* Si (silicon), substitutional Mo (Mo_Si), charge 0, spin 1, about Td symmetry, nucleus: Si with 4 Si at 2.35 to 2.36 Å, 3.89 Å from the atom with the most spin, mean of 12 alike: HSE06 hybrid DFT site spin magnetisation (Voronoi-cell integration) 0.013 electrons, local s-channel spin population (PAW-sphere projection) 0.003 electrons, atomic p spin population ρp (PAW sphere) 0.005 electrons
* alpha-quartz SiO2 (P3221), interstitial Li, charge 0, spin 1/2, about C1 symmetry, nucleus: Si with 4 O at 1.65 to 1.76 Å, with the most spin: HSE06 hybrid DFT (remark: this charge is never the stable one; its structure isn't quite that of the measured centre) site spin magnetisation (Voronoi-cell integration) 0.517 electrons, local s-channel spin population (PAW-sphere projection) 0.108 electrons, atomic p spin population ρp (PAW sphere) 0.105 electrons, d-projected spin magnetization within the atom's PAW sphere 0.028 electrons
* baddeleyite-type hafnium oxide, substitutional Li impurity at the Hf site (Li_Hf), charge -2, spin 1/2, about C1 symmetry, nucleus: Hf with 7 O at 2.04 to 2.22 Å, 2.21 Å from the atom with the most spin: DD-PBE0 on HSE06 geometries (remark: this charge is never the stable one) site spin magnetisation (Voronoi-cell integration) -0.011 electrons
* sinoite (disilicon dinitride oxide), Si monovacancy (V_Si), charge -1, spin 1/2, about C1 symmetry, nucleus: Si with 1 O at 1.63 Å and 3 N at 1.71 to 1.74 Å, 1.71 Å from the atom with the most spin, the lower in isotropic coupling's size of 2 such: DD-PBE0 on HSE06 geometries (remark: this charge is never the stable one) site spin magnetisation (Voronoi-cell integration) 0.009 electrons
* 3C-SiC (F-43m), vacancy of Si, 3C polytype, charge +1, spin 1/2, about C2v symmetry, nucleus: C with 4 Si at 1.89 to 1.90 Å, 5.43 Å from the atom with the most spin, mean of 4 alike: r2SCAN on HSE06 geometries (remark: a lower, rearranged state exists; the state is in doubt; may be spin-contaminated) site spin magnetisation (Voronoi-cell integration) -0.013 electrons
* beta-silicon nitride (P63/m, #176), Ti-vacancy pair (Ti_Si–V_N), charge -3, spin 1, on the N site with 3 Si at a mean 1.74 Å, about Cs symmetry, nucleus: Si with 4 N at 1.66 to 1.76 Å, 3.3 Å from the atom with the most spin: r2SCAN on HSE06 geometries (remark: the ground state is unsure) site spin magnetisation (Voronoi-cell integration) 0.006 electrons
* hexagonal lanthanum oxide (P-3m1, #164), O self-interstitial (O_i), charge -1, spin 1/2, about C2h symmetry, nucleus: La with 8 O at 2.39 to 2.83 Å, 2.69 Å from the atom with the most spin, mean of 2 alike: HSE06 hybrid DFT (remark: this charge is never the stable one) site spin magnetisation (Voronoi-cell integration) -0.003 electrons, atomic p spin population ρp (PAW sphere) 0.001 electrons, d-projected spin magnetization within the atom's PAW sphere -0.003 electrons